HSE06-D3(BJ) on r2SCAN+rVV10 geometries gives one Xe atom on free-standing monolayer h-BN with a 13-atom hole (the three rings about one B) whose 9 rim atoms each carry one H (transition-state structure for through-plane transport) a theoretical gap between the highest occupied and lowest unoccupied states at Γ for a sheet supercell of 92 atoms of 5.70 eV.